First-principles data

- RuNiSi4 (P4/mmm): SevenNet-0 (machine-learned potential) lowest optical phonon at the zone centre (negative if imaginary) 57.14 cm⁻¹
- CdHgSTe (P3m1): PET-OMat-S (machine-learned potential) lowest optical phonon at the zone centre (negative if imaginary) 16.28 cm⁻¹
- vacancy-ordered double perovskite Cs2PbCl6 (Fm-3m), under an applied pressure of 3 GPa: PBE lowest optical phonon at the zone centre (negative if imaginary) 55.68 cm⁻¹, birefringence (extraordinary less ordinary index) 0.000
- Sc2GaAlSe6 (R3): MACE-MPA-0 (machine-learned potential) lowest optical phonon at the zone centre (negative if imaginary) 67.01 cm⁻¹
- TlI, nanosheet, biaxial in-plane strain ε = +1%: LDA lowest optical phonon at the zone centre (negative if imaginary) 20.12 cm⁻¹
- Mo3InTe3 (P63/m): r2SCAN lowest optical phonon at the zone centre (negative if imaginary) 23.55 cm⁻¹
- ZrSn3C4 (P-43m), +0.5% axial strain in the [001] direction: PBEsol lowest optical phonon at the zone centre (negative if imaginary) 125.2 cm⁻¹, mean electronic relative permittivity 11.17
- Ga4TeSe2S (P3m1), -3% biaxial strain in the (0001) plane: PBE+D3(BJ) lowest optical phonon at the zone centre (negative if imaginary) 20.27 cm⁻¹
- KAuBr2 (P-3m1): optB88-vdW lowest optical phonon at the zone centre (negative if imaginary) 29.66 cm⁻¹
- Al5N2P3 (Imm2): MACE-MPA-0 (machine-learned potential) lowest optical phonon at the zone centre (negative if imaginary) 113.5 cm⁻¹
- PtAg6CuAl8 (Pmmm): EAM (force field) (remark: doubtful: it relaxed to a cell whose proportions differ from the given one's by over 8%) lowest optical phonon at the zone centre (negative if imaginary) 42.42 cm⁻¹
- GdYN2 (P-6m2), under an applied pressure of 10 GPa: PBEsol lowest optical phonon at the zone centre (negative if imaginary) -83.87 cm⁻¹
- SnSiO4 (Cmmm), (001) plane strained biaxially by +1.5%: PBEsol lowest optical phonon at the zone centre (negative if imaginary) 144.4 cm⁻¹, mean electronic relative permittivity 4.148
- TiS2, nanosheet: PBEsol (remark: doubtful) lowest optical phonon at the zone centre (negative if imaginary) 180.8 cm⁻¹
- TaRuN2 (P63/mmc): PET-OMat-S (machine-learned potential) lowest optical phonon at the zone centre (negative if imaginary) 90.83 cm⁻¹
- HgPbSTe (R3m): PET-OMAD-S (machine-learned potential) lowest optical phonon at the zone centre (negative if imaginary) 64.44 cm⁻¹